t-phase ZrO2 (P42/nmc) with 6.25% Ga (cation-site basis) and 1.56% compensating O vacancies (O-site basis), epitaxial constraint: polar phase (111), biaxial strain -2%, orientation of lowest energy for this phase, 1 SQS, Zr30Ga2O63; LDA (remark: the same calculation in r2SCAN+rVV10 missed its lab check); energy relative to the antipolar Pbca film -44.0 meV per formula unit
t-phase ZrO2 (P42/nmc) with 6.25% Mg (cation-site basis) and 3.12% compensating O vacancies (O-site basis), epitaxial constraint: polar phase (111), biaxial strain -2%, orientation of lowest energy for this phase, 1 SQS, Zr30Mg2O62; PBEsol (remark: the same calculation in r2SCAN+rVV10 missed its lab check); energy relative to the antipolar Pbca film -6.4 meV per formula unit